{"compound": "third transition state in the aqueous cleavage of the Si-N bond of Si(NH2)2(OH)-N(SiH3)2 (a cluster model of silicon nitride) by HO2⁻ (keeping its O-O bond)", "system": "3 further explicit waters, etchant at 1 mol/L, associative path; at this point: Si-N breaks", "method": "B3LYP-D4/C-PCM", "Si-N bond distance (bond to the leaving group) [Å]": 2.360, "modulus of the imaginary frequency ω_i [cm⁻¹]": 152}
{"compound": "O vacancy with added S near the amorphous Al2O3/amorphous InGaZnO4 interface", "system": "at a depth of 0.4 Å in amorphous Al2O3 from interface 2", "method": "HISS", "remark": "one site in one model; the defect moves or rebonds away from this site; includes a wider rearrangement of the stack; an unsure charge correction; its depth differs with its charge; the same calculation in HSE06 missed its lab check", "Fermi level above the amorphous InGaZnO4 VBM at which charge states +6 and +2 have equal formation energy [eV]": 2.07}
{"compound": "Si(100)-(2×1), with one H on each dimer atom", "system": "band of the bend of CH bonded to two C and Hf (mixed with the C-C stretch of CH bonded to two C and Hf; the highest in wavenumber of 6 such; one mode per cell) at the reacting site after the step Si-H* + Hf(MeCp)2Me(OMe) → Si-Hf(MeCp)2(OMe)* + CH4, 1.2 nm² cell", "method": "PBEsol", "remark": "not checked against measurements; the product may have lower forms; rough, from few k-points", "infrared band strength per cell, summed over the two in-plane axes [km/mol]": 5.6}
{"compound": "reaction SiHCl3* → SiHCl2* + Cl* on Si-terminated NiSi2(111) precovered with 8.7 Cl per nm²", "system": "cell cross-section 1.15 nm^2", "method": "harmonic transition-state theory on RPBE//rev-vdW-DF2", "remark": "the surface itself rearranges; the barrier may be too high, as the path starts above the reactants' lowest state; the layer rearranges into a higher form than its reference, and a lower one may exist; the reactant is unbound in this method, so this means little", "log₁₀ of the forward rate constant k_f (s⁻¹) at 200 °C": -34.6, "log₁₀ of the forward rate constant k_f (s⁻¹) at 300 °C": -26.6, "log₁₀ of the forward rate constant k_f (s⁻¹) at 400 °C": -20.9}